Simulation summary

Crystal, Space group, Method, Remark, Incompressibility [GPa]
V3S5Se, Cm, rVV10, -, 49
Hg4SSe2Te, R3m, Stillinger-Weber (force field), -, 51
SnCdCuAgSe3S, P1, PET-OMat-S (machine-learned potential), -, 50
Ni2PdCo2, C2/m, PBEsol, -, 224
YLuVAsO8, I-4m2, SevenNet-l3i5 (machine-learned potential), -, 129
RuCaN, P42/mmc, PET-OMAD-S (machine-learned potential), -, 122
Ga2Sc6N, Fm-3m, PBEsol, -, 86
WLaO4, Cmmm, MACE-MPA-0 (machine-learned potential), -, 148
Mg2Ni5CoC2, I4/mmm, r2SCAN, doubtful, 186
Ta2WIr, Fm-3m, SevenNet-l3i5 (machine-learned potential), -, 270
MgCd5SSe5, R3, PET-MAD-S 1.6 (machine-learned potential), -, 50
La3Y3Bi3TeSe2, Cm, PBEsol, -, 64
Lu3MgO, Pmmm, HSE06, -, 67
Be2LiNaSb2, P-3m1, PBEsol, -, 38
Sr3BaCl4F4, I4mm, SevenNet-0 (machine-learned potential), -, 46
Hf2Na2O5, C2/m, PBEsol, -, 46